Simulation summary

Formula; Symmetry; System; Method; Remark; Result
monoclinic Hf1 N3 W1 Zr1; No. 5; -; LAK; -; density of states N(E) averaged over approximately EF ± 0.4 eV 0.274 states/eV per atom
AuSb2; Pa-3; -; optB88-vdW; -; density of states N(E) averaged over approximately EF ± 0.4 eV 0.426 states/eV per atom
fluorite-type nickel disilicide; -; neutral vacant Ni site (VNi), 24-atom cell; optB88-vdW; -; density of states N(E) averaged over approximately EF ± 0.4 eV 0.281 states/eV per atom
trigonal Hf1 N2 Nb1; No. 156; -; PBEsol; -; density of states N(E) averaged over approximately EF ± 0.4 eV 0.347 states/eV per atom
Ga3N2P; P3m1; Ge substituting for Ga (site 3 of 6), 1 in 18; LAK; -; density of states N(E) averaged over approximately EF ± 0.4 eV 0.100 states/eV per atom
cubic Al12 Nb1; No. 204; Ga at the Al position (GaAl), 1 in 24; TPSS; -; density of states N(E) averaged over approximately EF ± 0.4 eV 0.460 states/eV per atom
MnCoSn2; Fm-3m; Pb substituting for Sn, 6.25% Pb; vdW-DF; not the ground state; "density of states N(E) averaged over approximately EF ± 0.4 eV 1.123 states/eV per atom; near-EF spin polarization -43.21 %; cell spin magnetic moment 23.05 μ_B; maximum spin magnetic moment on a single atom 2.804 μ_B"
PdNiGeSi; Pmm2; -; LDA; -; density of states N(E) averaged over approximately EF ± 0.4 eV 0.293 states/eV per atom
orthorhombic zirconium (Zr); No. 63; under -1.5% of biaxial strain in the (10-10) plane; r²SCAN+rVV10; -; density of states N(E) averaged over approximately EF ± 0.4 eV 0.948 states/eV per atom
rhombohedral Al1 Cu1; No. 166; Ag at the Cu position (AgCu), 1 in 16; PBEsol; -; density of states N(E) averaged over approximately EF ± 0.4 eV 0.317 states/eV per atom
WTaS4; P-6m2; -; vdW-DF-cx; -; density of states N(E) averaged over approximately EF ± 0.4 eV 0.334 states/eV per atom
monoclinic Pt3 S1 Se7 Ti1; No. 6; neutral S on the Pt site (SPt) (next to 2 S and 4 Se), 24-atom cell; r²SCAN+rVV10; doubtful: the average over energy may be far from the value at the Fermi level itself, and can even change the other way; density of states N(E) averaged over approximately EF ± 0.4 eV 0.203 states/eV per atom
cubic Li1 Ru1 Zn2; No. 225; neutral vacant Zn site (VZn), 32-atom cell; PBEsol; -; density of states N(E) averaged over approximately EF ± 0.4 eV 0.562 states/eV per atom
tetragonal Al4 Co1 Ir1; No. 123; neutral vacant Ir site (VIr), 24-atom cell; PBE; -; density of states N(E) averaged over approximately EF ± 0.4 eV 0.426 states/eV per atom
orthorhombic C1 N1 Nb1 Ta1; No. 25; -; r2SCAN; -; density of states N(E) averaged over approximately EF ± 0.4 eV 0.369 states/eV per atom
AlB2-type zirconium diboride; -; -; PBEsol; -; density of states N(E) averaged over approximately EF ± 0.4 eV 0.096 states/eV per atom